Calculated properties

We ran PBE0-D3(BJ) on r²SCAN+rVV10 geometries on one CO2 molecule in vitreous GeS2 (remark: not checked against measurements; a learned potential made the glass; in some cells the barrier is only a lower bound for its path) and found that its median of E_TS − E_gas for permeation over 5 cells (TS: highest point of the easiest path through the glass, gas: free-gas reference state) is 0.25 eV. When Li on Mg's site next to N on O's site in MgO in Fm-3m (charge +1, spin 1/2, about C1 symmetry, nucleus: O with 5 Mg at 2.02 to 2.07 Å and 1 Li at 2.22 Å, 2.74 Å from the atom with the most spin) is calculated with r²SCAN on HSE06 geometries (remark: this charge is never the stable one), the C_Q(¹⁷O) is 1.06 MHz and the Voronoi spin population of the atom is 0.021 electrons. We ran DFT-PBEsol on a random distribution of F on the Cu sublattice of Cu (copper) in Fm-3m (12.0 defects per 100 lattice sites) (remark: the lattice partly rebuilt itself on relaxing) and found that its smallest nearest-neighbour separation between fluorine atoms is 2.40 angstrom, its closest F···Cu contact is 1.94 angstrom and its smallest nearest-neighbour separation between copper atoms is 2.24 angstrom. We ran DD-r²SCAN on a fluorine–selenium defect pair (F_i–Se_Si) in Si (silicon) (charge-state-specific ground-state geometry) and found that its relaxation volume in charge state +1 with the Fermi level at the valence band maximum is 16.8 Å3, its relaxation volume of the defect with charge +1, electron chemical potential at the CBM is 14.1 Å3, its strain derivative of the defect formation energy, dE_f/dε, for biaxial tension in the (001) plane, q = +1, E_F at the VBM is -132 meV/%, its minimum ∂E_form/∂ε over orientations, uniaxial tension along [110] with lateral relaxation, charge state +1, Fermi level at E_v is -124 meV/% and its max. dE_f/dε over orientations (uniaxial stress ∥ [110], tensile ε > 0, q = +1, E_F = E_VBM) is 1 meV/%. We ran r²SCAN on HSE06 geometries on a hydrogen–strontium defect pair (H_i–Sr_La) in hexagonal lanthanum oxide in P-3m1 (charge -1, spin 1/2, about Cs symmetry, nucleus: La with 7 O at 2.35 to 2.74 Å, 4.84 Å from the atom with the most spin, mean of 2 alike) (remark: this charge is never the stable one) and found that its Voronoi spin population of the atom is 0.004 electrons. When CuI dissociation (CuI* → Cu* + I*) on Al-terminated θ-CuAl2(001) carrying 21.9 preadsorbed Cu per square nanometre (slab area 1.46 × 10⁻¹⁴ cm² per cell) is calculated with harmonic transition-state theory on r²SCAN+rVV10//rev-vdW-DF2 (remark: the same calculation in rev-vdW-DF2 missed its lab check on clean surfaces' barriers; the layer has a lower arrangement that the search missed; the barrier may be far too high, as the path may not begin at the reactant's lowest pose; the surface itself rearranges; counts from the reactant's rearranged layer; the top may be too high, as its layer is in a higher form than the reactant's; the layer is metastable), the log10 of the probability of reaction per surface impingement from the gas at 300 °C is 0.0. When the etch step (*NH)SiF(CH3)2 + HCl(g) → *NH2 + SiClF(CH3)2(g) (HCl breaking the last Si-N back bond) on (101) surface of α-cristobalite SiO2 with a single-silanol density of 4.9 nm⁻² (simulation box with 1.63 nm² in-plane area) is calculated with r²SCAN+rVV10, the equilibrium length of the product's new N-H bond is 1.01 angstrom. When wurtzite-type GaN with calcium substituted on 16.7% and zirconium on 16.7% of the cation sites ((0001)-oriented film at 0% biaxial strain, single Ga32Ca8Zr8N48 special quasirandom structure, monodomain) is calculated with DFT (LDA) (remark: not checked against measurements), the C11 is 245 GPa, the C12 is 130 GPa, the C13 is 118 GPa, the C33 is 214 GPa and the C44 is 63 GPa. We ran HSE06 on r²SCAN geometries on an O atom (bonded to 4 Zn; to 5 Zn without the defect; 2.56 Å from the defect) at an O vacancy (charge 0; the missing O was bonded to 1 Ga and 2 Zn; nearest metals Zn at 1.6 Å, Zn at 1.6 Å, Ga at 2.4 Å, Zn at 2.7 Å and Zn at 2.8 Å) in amorphous Ga-Zn oxide (Ga:Zn = 1:5) (remark: such values missed their lab check; a learned potential made the glass) and found that its C_Q (e²qQ/h) of ¹⁷O is -1.98 MHz. We ran RPBE on a Ge dangling bond (backed by three Ge) near the interface of GeO2 on Ge(001) (0.9 Å into the Ge from interface 1, total charge 0, reaction: Ge-H + NH3 → Ge-NH2 + H2) (remark: one path at one site in one model; an end point may not be fully relaxed; not checked against measurements) and found that its reactant-state energy measured from the neutral passivated site and a gas-phase NH3 molecule at infinite separation is 1.24 eV and its E_final − [E(isolated neutral passivated site) + E(NH3, gas)] is 1.38 eV. We ran rev-vdW-DF2 on the reaction ScCp3(g) + 3/2 [AlCl3]2(g) + 6 H2(g) → Al3Sc(s) + 3 CpH(g) + 9 HCl(g) (remark: this method missed its lab check, putting depositions too far uphill) and found that its ΔE_elec of reaction is 12.30 eV, its ΔG at 200 °C with each gas at 1 bar is 9.59 eV, its ΔG at 300 °C with each gas at 1 bar is 9.00 eV and its ΔG at 400 °C with each gas at 1 bar is 8.44 eV. When InP (space group F-43m) doped with 6.1×10²⁰ cm⁻³ Ti occupying 3.12% of the In sublattice (supercell with periodic neutral dopants, lattice constants from r2SCAN+rVV10 for the undoped host, -42m site, no spin-orbit) is calculated with DFT-r2SCAN (remark: not checked against measurements; another form is close in energy, and other methods may prefer it), the band-center energy of the second-lowest Ti d level in the majority-spin conduction band, referenced to the VBM is 1.97 eV, the minimum energy of the second-lowest majority-spin Ti d band within the conduction band, measured from the valence-band edge is 1.61 eV, the top of the second-lowest spin-majority Ti d sub-band lying in the conduction band relative to the valence band maximum is 2.74 eV, the occupation of the second-lowest resonant Ti d level in the conduction band, spin-majority channel is 0.0 % and the share on Ti of the second-lowest majority-spin Ti d level in the conduction band is 51 %. We ran PBEsol on r²SCAN geometries on a manganese dopant on a titanium site (Mn_Ti) in TiSi (titanium monosilicide) in Pnma (remark: not checked against measurements) and found that its solution energy of Mn relative to bulk Mn and bulk Ti is 1.87 eV. When a silicon–sulfur defect pair (Si_C–S_C) in 4H-silicon carbide (4H polytype, charge +2, C1 symmetry, atom: the defect's Si, with 4 Si as neighbours) is calculated with DFT-r2SCAN, the Einstein frequency along the stiffest axis (all other atoms fixed) is 547 cm-1, the Einstein wavenumber along the intermediate principal axis (all other atoms fixed) is 531 cm-1 and the lowest principal Einstein frequency of the atom with the rest of the lattice held fixed is 485 cm-1. When the transition state for the protolysis reaction Co(CH2CHCH2)(CO)3 + HN(CH3)2 → Co(N(CH3)2)(CO)3 + CH3CHCH2 in the gas phase (triplet channel) is calculated with ωB97X-D3(BJ), the Co-C distance (breaking bond) is 2.70 angstrom, the order of the breaking cobalt-carbon bond from Mayer analysis is 0.39, the H-N distance (breaking bond) is 1.31 angstrom, the order of the breaking hydrogen-nitrogen bond from Mayer analysis is 0.36, the Co···N separation in the nascent bond is 2.01 angstrom and the Mayer bond order of the forming Co-N bond is 0.52. We ran ωB97M-V/C-PCM//B3LYP-D4 on the aqueous oxidation of the Si-Sn bond of SiF3-SnH3 (a cluster model of SiGeSn) by HO2⁻ (3 further explicit waters, etchant at 1 mol/L, multistep oxidation) (remark: this method missed its lab check) and found that its maximum Gibbs energy rise from the reactants or any on- or off-path minimum to a later transition state at 25 °C is 43.5 kJ mol⁻¹ and its base-10 logarithm of the per-bond Eyring rate in s⁻¹ at 25 °C and an etchant concentration of 1 mol L⁻¹ is 5.2.